DFT results

According to r²SCAN+rVV10 on r²SCAN geometries, the recoil ejection of HfF from the surface of a-HfO2, initially bare, with O swapped for 2 F at 10.0 nm⁻² (kick away from the surface along its normal, on HfF as a whole incl. bridging ligands, 5 Hf-O, 2 Hf-F and 1 F-Hf anchoring bonds, Hf 3.97 Å below the topmost atom, 1.19 nm² cell, 0 K) (remark: not checked against measurements; a learned potential made the glass) has a ΔE for removal of neutral HfF to infinity (all atoms frozen) of 21.21 eV.